revTPSS predicts that Sc2Se3 (scandium(III) selenide) [#62] ((100)-plane biaxial strain: +2%, cell clamped out of plane) has a direction-averaged hole mass mh (harmonic mean) of 0.487 m₀.